Crystal	Symmetry	System	Method	Remark	ΔE_sub [eV]
triclinic RbKAs2F12	P-1, #2	substitutional Sb impurity at the As site, substitution level 1/4	GGA-PBE	doubtful: it includes the strain energy of another functional's geometry	-0.33
rhombohedral MgAl2S2Se2	R-3m, #166	substitutional Au impurity at the Mg site, biaxially strained by -2.4% in the ordered crystal's own (0001) plane, 1 out of 4	r2SCAN+rVV10	doubtful: it includes the strain energy of another functional's geometry	4.61
trigonal ZrRuP	P31m, #157	substitutional Cu impurity at the Ru site, substitution level 1/9	r²SCAN	doubtful: it includes the strain energy of another functional's geometry	0.92
monoclinic HfSnS4	P2/m, #10	substitutional Sc impurity at the Hf site, biaxially strained by +1.5% in (100) (hexagonal {0001}), doped at 1 in 4	LDA	doubtful: it includes the strain energy of another functional's geometry	0.34
hexagonal ScAl3C3	P63/mmc, #194	substitutional Sn impurity at the Al site (4-fold site), substitution level 1/18	LAK	doubtful: it includes the strain energy of another functional's geometry	2.96
orthorhombic Ge3Si3N8	Imm2, #44	substitutional B impurity at the Ge site (6-fold site), substitution level 1/6	r²SCAN	-	1.31
trigonal SnSi4C5	P3m1, #156	substitutional Ga impurity at the Si site (site 3 of 4), substitution level 1/12	r²SCAN	doubtful: it includes the strain energy of another functional's geometry	2.05
Cu2ZnSnSe4	I-42m	P substituting for Se, 1 in 16	MACE-MPA-0 (machine-learned potential)	-	0.63